Crystal	Symmetry	System	Functional	Remark	Result
monoclinic hafnium(IV) oxide	P2_1/c, monoclinic	C–Sr complex (CO–SrHf), charge +4, at a 3-fold site of O, C1 symmetry, local vibrational mode: the 4th highest of 4	r2SCAN meta-GGA	its lab check passed, but had no case like this; may lie within the host's longitudinal optical band	Δω_harm (¹²C→¹³C at defect C) -21.6 cm^-1
Cs4Au7Sn2	R-3m, rhombohedral	at the r2SCAN equilibrium geometry	LAK + Boltzmann transport with a constant relaxation time	the same calculation in r2SCAN missed its lab check on Hall coefficients for a constant mean free path; a component's sign depends on the scattering that is assumed	normal Hall coefficient at 295 K (low field along a, negative for n-type conduction) -1.78 ×10⁻¹⁰ m³/C; low-field ordinary Hall coefficient RH at 295 K for B ∥ c -28.6 ×10⁻¹⁰ m³/C; orientationally averaged weak-field ordinary Hall coefficient at 295 K -10.7 ×10⁻¹⁰ m³/C
an isolated pair of neutral He and O atoms	-	lowest electronic state found, spin-unrestricted	scalar-relativistic Hartree-Fock	unlike r2SCAN's	net number of unpaired electrons at 1.2 Å 2
4H-carborundum	-	C–Mg complex (CSi–MgSi), 4H polytype, charge 0, C1 but nearly Cs symmetry, local vibrational mode: the 2nd highest of 4	HSE06 at r2SCAN's lattice	the ground state's spin is unsure; may lie within the host's longitudinal optical band	harmonic vibrational frequency 1006 cm^-1
rutile-phase TiO2 doped substitutionally with 1 Al in place of Ti and interstitially with 1 H per 8 formula units	-	film orientation: (001), biaxial strain: +2%, space group: P1, configuration: lowest in energy found	DFT (PBEsol)	not checked against measurements	deformation energy vs. the unstressed lattice 22.5 meV per formula unit; in-plane stress (σxx + σyy)/2 (tensile positive) 5.4 GPa
BaZn2Sn2	P4/nmm, tetragonal	at the r2SCAN equilibrium geometry	r2SCAN + spin-orbit coupling	-	G/A (ballistic) across (001) 0.0949 ×10¹⁵ S/m²; G/A (ballistic) across (100) 0.392 ×10¹⁵ S/m²; G/A (ballistic) across (110) 0.354 ×10¹⁵ S/m²; G/A (ballistic) across (101) 0.365 ×10¹⁵ S/m²; G/A (ballistic) across (111) 0.341 ×10¹⁵ S/m²
amorphous TiO2 network	-	reaction Ti-O + H2 → Ti-H + H-O of one molecule with one Ti-O bond, at one 2.22 Å bond picked as typical, with the attacked Ti bonded to 6 O, and the leaving O to 4 Ti at angles of 101°, 109° and 141° to the bond, at the transition state	r2SCAN+rVV10	a learned potential made the glass; other bonds change too; reducing the cations instead may be far more favourable	Bader effective charge of the Ti being attacked 2.22 e; Bader charge of the leaving oxygen -1.19 e; Bader charge on the attacking H atom of the molecule -0.41 e; net atomic charge of the transferred H from Bader analysis 0.41 e
niobium(III) nitride (NbN)	P-6m2, hexagonal	Mo replacing Nb (MoNb)	PBEsol on r2SCAN geometries	not checked against measurements	heat of solution of molybdenum (references: bulk Mo and bulk Nb) 1.24 eV